crystal  symmetry  case  functional  remark  result
low quartz (silicon(IV) oxide)  -  Ge–O complex (Ge(Si)–O(i)), q = -1, S = 1/2, approximately C1 symmetry  hybrid DFT (HSE06)  -  net spin on all the Ge atoms -0.02 electrons; net spin on all the O atoms 1.03 electrons; net spin on all the Si atoms -0.02 electrons
zinc-blende SiGe  F-43m  P–vacancy complex (P(Si)–V(Si)), chemically ordered alloy, defect charge 0, total spin 1/2, approximate point group C1  r²SCAN on HSE06 geometries  the ground state is unsure  net spin on all the Ge atoms 0.66 electrons; net spin on all the P atoms 0.00 electrons; net spin on all the Si atoms 0.34 electrons
anatase (titanium(IV) oxide)  -  Ge replacing Ti (Ge(Ti)), Q = +1, S = 1/2, point group ~Cs  PBEsol on HSE06 geometries  -  net spin on all the Ge atoms -0.01 electrons; net spin on all the O atoms 1.06 electrons; net spin on all the Ti atoms -0.05 electrons
monoclinic zirconium(IV) oxide  P21/c  Ge replacing Zr (Ge(Zr)), q = +1, S = 1/2, approximately C1 symmetry  r²SCAN on HSE06 geometries  -  net spin on all the Ge atoms 0.00 electrons; net spin on all the O atoms 1.04 electrons; net spin on all the Zr atoms -0.04 electrons
beta-trisilicon tetranitride  P63/m  Ge–vacancy complex (Ge(Si)–V(Si)), q = -1, S = 1/2, approximately C1 symmetry  DD-PBE0 on HSE06 geometries  -  net spin on all the Ge atoms 0.00 electrons; net spin on all the N atoms 0.98 electrons; net spin on all the Si atoms 0.02 electrons
diamond cubic elemental silicon  -  Ge–N complex (Ge(Si)–N(Si)), q = 0, S = 1/2, approximately C_3v symmetry  PBEsol on HSE06 geometries  sensitive to the k-mesh  net spin on all the Ge atoms 0.36 electrons; net spin on all the N atoms 0.06 electrons; net spin on all the Si atoms 0.57 electrons
rutile germanium(IV) oxide  -  Ge vacancy (V(Ge)), defect charge 0, total spin 1, approximate point group Cs  PBEsol on HSE06 geometries  a lower, rearranged state exists; the state is in doubt; the ground state is unsure  net spin on all the Ge atoms 0.04 electrons; net spin on all the O atoms 1.97 electrons